Calculated properties

| Formula | Symmetry | System | Theory | Remark | Result |
|---|---|---|---|---|---|
| Cr3Si-type Nb3Si | - | Re dopant on a Nb site (Re_Nb), 1 in 24 | r²SCAN+rVV10 | - | electronic density of states near the Fermi level (within about 0.4 eV) 0.939 states/eV per atom |
| Mg4ZrNb3N8 | R-3m | Pb substituting for Nb, 1 in 6 | rev-vdW-DF2 | doubtful: it includes the strain energy of another functional's geometry | energy of substitution 6.47 eV |
| (100)-oriented intermetallic CoCuAl surface | P2_1/m, no. 11 | 3.8 Å film | hybrid DFT (HSE06) | - | electronic density of states near the Fermi level (within about 0.2 eV) 0.393 states/eV per atom; spin polarization P close to the Fermi level 4.80 %; maximum spin magnetic moment on a single atom 1.898 Bohr magnetons |
| CaAl2O4 | P21/m | - | r²SCAN+rVV10 | - | calculated widest DOS gap near the Fermi level EF 5.644 eV; calculated E_LUMO − E_HOMO 5.644 eV |
| intermetallic Zr2Co2Cu | P4/mbm, no. 127 | - | optB88-vdW | - | calculated E_gap 0.00 eV |
| intermetallic RhNi4CuAl6 | Amm2, no. 38 | - | optB86b-vdW | - | electronic density of states near the Fermi level (within about 0.4 eV) 0.386 states/eV per atom |
| barium indium phosphide (BaInP) | Pnma, no. 62 | (100) surface, 3.8 Å film | DFT (r2SCAN) | - | calculated direct gap Eg,dir 0.743 eV |
| tantalum titanium oxide (TaTi2O6) | P4_2/mnm, no. 136 | (001) surface, 17.9 Å film | DFT (r2SCAN) | - | net magnetic moment μ 0.00 μ_B/atom |
| (10-10)-oriented delafossite silver aluminum oxide surface | R-3m, no. 166 | 6.7 Å film | AM05 | doubtful: it includes the strain energy of another functional's geometry | specific surface energy 2.56 J m-2 |
| intermetallic Ti2NbMo5 | I4/mmm, no. 139 | neutral missing Mo atom (v_Mo) (next to 2 Mo, 2 Nb and 4 Ti), 32-atom cell | SOGGA11 | - | electronic density of states near the Fermi level (within about 0.4 eV) 1.029 states/eV per atom |
| ScSbSe2S | Pm | - | PET-OMat-S+D3(BJ) (machine-learned potential) | - | cell volume per atom 24.6 Å³/atom |
| (010)-oriented marcasite-type cobalt diselenide surface | - | 8.6 Å film | DFT (r2SCAN) | - | average nearest-neighbor distance ⟨dNN⟩ 2.317 Å; geometric slab thickness excluding atomic radii 7.479 Å; minimum distance between any two atoms 2.253 Å |
| barium platinum phosphide (BaPt2P) | I4_1/amd, no. 141 | As dopant on a P site (As_P), 1 in 8 | DFT (PBEsol) | - | electronic density of states near the Fermi level (within about 0.4 eV) 0.382 states/eV per atom |
| tantalum molybdenum tungsten selenide (TaMo2WSe8) | Pmm2, no. 25 | - | DFT (LDA) | doubtful: it includes the strain energy of another functional's geometry | ΔEf -0.71 eV atom⁻¹ |
| Hf3Sc3Ru4Ni2 | I4/mmm | - | vdW-DF2 | - | electronic density of states near the Fermi level (within about 0.4 eV) 0.545 states/eV per atom |
| YFeRuAsP | C2, no. 5 | - | DFT (r2SCAN) | - | electronic density of states near the Fermi level (within about 0.4 eV) 0.414 states/eV per atom; excess enthalpy over a mechanical mixture of I4mm YRu2AsP and I4mm YFe2AsP 36.37 meV per atom |
| vanadium iron fluoride (VFeF6) | R-3, no. 148 | Mn dopant on a Fe site (Mn_Fe), 1 in 4 | r²SCAN+rVV10 | - | calculated widest DOS gap near the Fermi level EF 0.279 eV; calculated E_LUMO − E_HOMO 0.000 eV |
| Ti4RuNi3 | P4/mmm | Pt substituting for Ni (site 2 of 3), 1 in 12 | HSE12 | - | electronic density of states near the Fermi level (within about 0.4 eV) 0.704 states/eV per atom |
| (11-20)-oriented intermetallic Mo2Ru4CuAl surface | R-3m, no. 166 | 10.6 Å film | hybrid DFT (HSE06) | - | calculated E_gap 0.00 eV |
| magnesium niobium oxide (Mg3Nb6O11) | P-3m1, no. 164 | Y dopant on a Mg site (Y_Mg) (6-fold site), 1 in 6 | DFT (PBEsol) | - | energy of substitution -0.42 eV |
| Ca2GeAs2 | Cmc2_1, no. 36 | - | DFT (PBEsol) | - | calculated E_gap 0.00 eV |
| Ag2Te2O7 | Imma | - | hybrid DFT (HSE06) | doubtful | calculated E_gap 0.60 eV |
| intermetallic Pt2Al3 | P-3m1, no. 164 | - | rSCAN | - | electronic density of states near the Fermi level (within about 0.4 eV) 0.182 states/eV per atom |
| lithium magnesium hydride (LiMgH3) | R-3, no. 148 | - | PET-OMat-S+D3(BJ) (machine-learned potential) | - | lowest ω_opt(Γ) (< 0 if imaginary) 216.6 cm-1 |